Computed values

| formula | symmetry | system | method | lowest optical phonon frequency at Γ (imaginary shown as negative) [1/cm] |
|---|---|---|---|---|
| NbNiAs | P6̄2m | - | SevenNet-0 (machine-learned potential) | 73.02 |
| PbCdTe₂ | P3m1 | - | MACE-MPA-0 (machine-learned potential) | 17.94 |
| Au₄Cu₃ | Immm | - | DFT (PBEsol) | 48.58 |
| Ga₃AlSbAs₃ | P3m1 | - | BEEF-vdW | 45.63 |
| Sr2MgCl6 | C2/m | - | rev-vdW-DF2 | 55.97 |
| V₆OsCo | Pm3̄ | - | SevenNet-l3i5 (machine-learned potential) | 105.6 |
| C₆F₈O₄ | P1̄ | P = 6 GPa | r2SCAN+D3(BJ) | 83.59 |
| Cu₃VS₃Te | R3m | - | SevenNet-l3i5 (machine-learned potential) | 64.43 |
| B₂Al₂NP₃ | P3m1 | - | SevenNet-0 (machine-learned potential) | 74.40 |
| Np (neptunium) | P4/nmm | under biaxial strain of +3% in the (001) plane, other dimensions fixed | DFT (PBEsol) | 64.96 |
| Rb3SbSeTe3 | R3m | - | PET-OMat-S (machine-learned potential) | 37.24 |
| Au₂CuSn | R3m | - | DFT (PBEsol) | 80.21 |